Simulation summary

At the r²SCAN level, CsBO2 [R-3c, #167] shows a Froehlich coupling parameter of the electron polaron of 4.82, an electron polaron binding energy of 143 meV, an effective mass of the electron polaron of 2.0 m0 and a mean LO phonon frequency ωLO of 27 meV.
At the r²SCAN level, Sr2SeO4F2 [C2/c, #15] (calculated at 300 K) shows a percentage ratio of third-order to harmonic forces under classical thermal sampling of 17, a four-phonon percentage of the total scattering rate of heat-carrying phonons of 13 and a coherences' conductivity κC as a percentage of total lattice thermal conductivity of 16.